Task: estimate the PBEsol result for a substitutional Pd impurity at the Ge site in orthorhombic copper germanate (space group No. 51) (12.5% Pd) (remark: not the ground state).
Answer: net spin magnetic moment per cell 4 μ_B and largest single-site spin moment (m_max) 0.683 μ_B

Task: estimate the HSE06 result for Li3AgPb4Te4F4 (space group I-42m).
Answer: E_f -1.32 eV/atom

Q: What does HSE12s give for a (100) slab of tetragonal HfPd2Pt (space group No. 139) (9.9 Å film)?
A: The vacuum work function is 4.26 eV.

Q: What does HSE06 give for Al3As2Sb (space group Pmn21)?
A: The calculated band gap Eg is 1.28 eV.

Q: What does PBEsol give for Y substituting for Ra in Ra2SrPtO6 (space group Fm-3m) (1 in 8)?
A: The electronic density of states near the Fermi level (within about 0.4 eV) is 0.613 states/eV per atom.

Task: estimate the LDA result for tetragonal CdLi2SiTe4 (space group No. 121).
Answer: bulk modulus B0 33 GPa

Task: estimate the PBEsol result for triclinic copper zinc silicon selenide (space group No. 1).
Answer: E_f -0.38 eV/atom

Task: estimate the PBEsol result for a (010) slab of orthorhombic Al6Co5Fe (space group No. 65) (18.0 Å film).
Answer: calculated band gap Eg 0.00 eV